Calculated properties

| Crystal | Space group | Case | Method | Result |
|---|---|---|---|---|
| Al2CTe | I-42d | - | r2SCAN meta-GGA | density 4.31 g/cm³; energy above competing phases 103 meV/atom; cohesive energy 4.53 eV/atom |
| orthorhombic NaTaO3 | Pnma | element: Na | r²SCAN, harmonic | root-mean-square displacement of Na along one axis at 298 K by r2SCAN 0.117 Å |
| Y2TaSnC2 | P63/mmc | - | r2SCAN meta-GGA | net magnetic moment 0.00 μB/atom |
| Ca4Al2Sb2Se3 | P-3m1 | - | r2SCAN meta-GGA | bulk modulus 51 GPa |
| SrV2F12 | C2/c | - | r²SCAN+U+rVV10 | density 3.56 g/cm³; energy above competing phases 14 meV/atom |
| pyrochlore Y2Ti2O7 | - | - | DD-r²SCANH with spin-orbit coupling | excess of the least direct gap over the band gap by DD-r2SCANH 0.00 eV |
| GaZr2TaO8 | I-4 | - | HSE06 hybrid DFT | computed least direct gap 5.28 eV |
| PdV2O6 | P-1 | - | r²SCAN+U+rVV10 | computed least direct gap 0.96 eV |
| SiBAsO6 | C2 | - | r2SCAN meta-GGA | net magnetic moment 0.00 μB/atom |
| SnTe | P63mc | - | r²SCAN+rVV10 | net magnetic moment 0.00 μB/atom |
| CuSiP2 | I-42d | (100) slab | r2SCAN meta-GGA | surface energy 0.93 J/m2 |
| Rb2Cd2O3 | C2/m | - | r2SCAN meta-GGA | net magnetic moment 0.00 μB/atom |